With ωB97M-V/SMD//B3LYP-D4, we obtain for the wet-etch reaction in which aqueous HF2⁻ breaks the Si-Si bond of silicon modeled as a Si(SiH3)F2-SiH3 cluster (6 further explicit waters, etchant at 1 mol/L, associative path) (remark: this method missed its lab check; rough, as its top isn't a saddle; B3LYP-D4 and ωB97M-V disagree, so the saddle may be misplaced) a Gibbs free energy barrier at 25 °C (largest rise from the reactants or any preceding minimum) of 41.1 kJ mol⁻¹, a log10(k_Eyring/s⁻¹) per bond at 25 °C with 1 mol/L etchant of 5.6 and a log10 k_Eyring (second order, per bond, k in L mol⁻¹ s⁻¹, dilute limit, 25 °C) of 5.6.